r²SCAN gives CuPtF₆ (space group P-1) (at 300 K) a frequency below which heat is carried (50%) of 51 cm-1 and a frequency below which heat is carried (90%) of 149 cm-1.
r2SCAN+U predicts that Al₃CrO₆ (space group Pc) (at 600 K) has a frequency below which heat is carried (50%) of 125 cm-1 and a frequency below which heat is carried (90%) of 302 cm-1.
r²SCAN gives CrSbSe (space group P2₁3) (at 600 K) a frequency below which heat is carried (50%) of 55 cm-1 and a frequency below which heat is carried (90%) of 84 cm-1.
r²SCAN predicts that YbBi₂O₄I (space group P4/mmm) (at 600 K) has a frequency below which heat is carried (50%) of 65 cm-1 and a frequency below which heat is carried (90%) of 308 cm-1.
r²SCAN predicts that chalcopyrite BeSiAs2 (space group I-42d) (at 300 K) has a frequency below which heat is carried (50%) of 90 cm-1 and a frequency below which heat is carried (90%) of 149 cm-1.
r2SCAN+rVV10 gives Pb₂CdO₂Br₂ (space group C2/m) (at 300 K) a frequency below which heat is carried (50%) of 35 cm-1 and a frequency below which heat is carried (90%) of 116 cm-1.
r²SCAN predicts that SrCa2CuF8 (space group P-1) (at 300 K) has a frequency below which heat is carried (50%) of 60 cm-1 and a frequency below which heat is carried (90%) of 241 cm-1.
r²SCAN predicts that Na5Pr4Ge4O16F (space group I-4) (at 300 K) has a frequency below which heat is carried (50%) of 39 cm-1 and a frequency below which heat is carried (90%) of 196 cm-1.
r²SCAN gives Cu2HgSnSeS3 (space group Cm) (at 300 K) a frequency below which heat is carried (50%) of 24 cm-1 and a frequency below which heat is carried (90%) of 80 cm-1.
r2SCAN+rVV10 predicts that PaS₂I (space group Pmmn) (at 600 K) has a frequency below which heat is carried (50%) of 43 cm-1 and a frequency below which heat is carried (90%) of 197 cm-1.
r2SCAN+U predicts that lithium cobalt arsenate (LiCoAsO₄) (space group Pnma) (at 300 K) has a frequency below which heat is carried (50%) of 60 cm-1 and a frequency below which heat is carried (90%) of 156 cm-1.
r²SCAN gives LaBiAl₂O₆ (space group Imm2) (at 300 K) a frequency below which heat is carried (50%) of 85 cm-1 and a frequency below which heat is carried (90%) of 435 cm-1.
r²SCAN predicts that BaCoOS (space group Cmcm) (at 300 K) has a frequency below which heat is carried (50%) of 49 cm-1 and a frequency below which heat is carried (90%) of 175 cm-1.
r²SCAN predicts that Mg₂Co₃CrS₈ (space group R-3m) (at 300 K) has a frequency below which heat is carried (50%) of 66 cm-1 and a frequency below which heat is carried (90%) of 178 cm-1.
r2SCAN+U predicts that MgVF₄ (space group Cmmm) (at 300 K) has a frequency below which heat is carried (50%) of 119 cm-1 and a frequency below which heat is carried (90%) of 258 cm-1.
r²SCAN gives SrTiIrO₆ (space group P312) (at 600 K) a frequency below which heat is carried (50%) of 53 cm-1 and a frequency below which heat is carried (90%) of 145 cm-1.
r2SCAN+rVV10 gives AgAlSiSe₄ (space group I-4) (at 300 K) a frequency below which heat is carried (50%) of 28 cm-1 and a frequency below which heat is carried (90%) of 94 cm-1.
r²SCAN predicts that calcium indium oxide (CaIn₂O₄) (space group Cmcm) (at 600 K) has a frequency below which heat is carried (50%) of 74 cm-1 and a frequency below which heat is carried (90%) of 274 cm-1.
r²SCAN predicts that Si₃C (space group P-4m2) (at 600 K) has a frequency below which heat is carried (50%) of 141 cm-1 and a frequency below which heat is carried (90%) of 237 cm-1.
r2SCAN+rVV10 predicts that Ba2Bi2O2Se3 (space group C2/m) (at 600 K) has a frequency below which heat is carried (50%) of 38 cm-1 and a frequency below which heat is carried (90%) of 296 cm-1.
r2SCAN+U gives ZnNiTiO₄ (space group Imma) (at 600 K) a frequency below which heat is carried (50%) of 67 cm-1 and a frequency below which heat is carried (90%) of 222 cm-1.
r2SCAN+rVV10 predicts that NaTbSe2 (space group R-3m) (at 300 K) has a frequency below which heat is carried (50%) of 67 cm-1 and a frequency below which heat is carried (90%) of 139 cm-1.
r²SCAN gives Na₆WP₄ (space group P6₃mc) (at 600 K) a frequency below which heat is carried (50%) of 38 cm-1 and a frequency below which heat is carried (90%) of 94 cm-1.
r²SCAN predicts that Ba₂CaTeO₆ (space group Fm-3m) (at 300 K) has a frequency below which heat is carried (50%) of 80 cm-1 and a frequency below which heat is carried (90%) of 273 cm-1.